Within r²SCAN, K₃TeF (space group Pm3̄m, no. 221) is found to have a calculated band gap of 3.1 eV.
Within HSE, Ca₂BN₂I (space group R3̄m, no. 166) is found to have a calculated band gap of 3.8 eV.
Tl₂SeO₃ (space group P3̄, no. 147) was studied in HSE, where its calculated band gap equals 3.1 eV.
BaAg₂SnTe₄ (space group I222, no. 23) was studied in HSE, where its calculated band gap equals 0.0 eV.
SrAlF₅ (space group I4/m, no. 87) was studied in HSE, where its calculated band gap equals 9.4 eV.
Within HSE, LiPb₂NdS₄ (space group Cmmm, no. 65) (remark: 4f levels left out) is found to have a calculated band gap of 1.3 eV.
NaAg₂BiCl₆ (space group R3̄, no. 148) was studied in r2SCAN+rVV10, where its calculated band gap equals 3.5 eV.
RbAuTe (space group Cmcm, no. 63) was studied in HSE, where its calculated band gap equals 1.7 eV.
elpasolite K₂NaInF₆ was studied in HSE, where its calculated band gap equals 7.8 eV.
Within r²SCAN, La₂YbPd₂ (space group Cmmm, no. 65) is found to have a calculated band gap of 0.0 eV.
Within HSE, GaSCl (space group Pnma, no. 62) is found to have a calculated band gap of 4.2 eV.
Li₃YBi₂Se₂S₄ (space group C2/m, no. 12) was studied in G0W0 with spin-orbit coupling, where its calculated band gap equals 2.1 eV.
Within HSE, USb₂O₆ (space group C2/m, no. 12) is found to have a calculated band gap of 2.6 eV.
Within HSE, KAsS₂ (space group Cc, no. 9) is found to have a calculated band gap of 3.0 eV.
Within HSE, ZrNI (space group I4̄m2, no. 119) is found to have a calculated band gap of 2.1 eV.
elpasolite Cs2NaYF6 (space group Fm-3m) was studied in HSE, where its calculated band gap equals 9.1 eV.